Q: What does PBE+D3(BJ) give for a film with its surfaces parallel to the (100) planes of Al1 Na1 Si1 (about 8 Å thick)?
A: The E$_{vac}$ − E$_{VBM}$ is 3.31 eV.

Q: What does PBEsol+D3(BJ) give for a (110)-oriented surface of Cu1 O2 Zn1 [Pmma] (7.9 Å film)?
A: The E$_{vac}$ − E$_{VBM}$ is 4.78 eV.